Computed values

crystal; space group; system; method; remark; result
monoclinic HfO2; P21/c; Sc on Hf's site next to Ta on Hf's site, charge +1, spin 1/2, about C1 symmetry, nucleus: O with 3 Hf at 2.04 to 2.15 Å, 2.76 Å from the atom with the most spin; r2SCAN on HSE06 geometries; in a test radical the isotropic part was over 25% off the all-electron value; "¹⁷O A_iso -11.8 MHz; ¹⁷O anisotropic hfi parameter (A∥ − a)/2 -11.9 MHz"
α-aluminum oxide; R-3c; Al-site Re (ReAl), charge -1, spin 1/2, about C1 symmetry, nucleus: O with 3 Al at 1.81 to 1.93 Å and 1 Re at 2.09 Å, 2.09 Å from the atom with the most spin; hybrid DFT (HSE06); -; "¹⁷O A_iso -2.03 MHz; ¹⁷O anisotropic hfi parameter (A∥ − a)/2 -5.74 MHz; oxygen-17 quadrupole coupling constant (QCC) 2.87 MHz; EFG asymmetry parameter η 0.53; net unpaired spin inside the atomic Voronoi polyhedron 0.049 electrons; p contribution to the site's PAW-sphere spin magnetisation 0.015 electrons"